First-principles data

triclinic ZnInGaS3Te (P1) was studied in WC, where its volume per atom equals 24.7 Å3/atom.
YAlO2S (P4mm) was studied in DFT-PBEsol, where its volume per atom equals 14.4 Å3/atom.
CoAl2 (Fm-3m) was studied in DFT (r2SCAN), where its volume per atom equals 14.7 Å3/atom.
orthorhombic barium strontium calcium oxide Ba2SrCaO8 (Immm) was studied in SevenNet-0 (machine-learned potential), where its volume per atom equals 15.6 Å3/atom.